Calculated properties

| Compound | Case | Method | Mean internal coordinate u |
|---|---|---|---|
| hexagonal wurtzite Zn0.67Mg0.33O with 2.08% anion-site Se doping | zero stress, one Zn32Mg16O47Se special quasirandom structure (SQS) | r2SCAN+rVV10 | 0.3834 |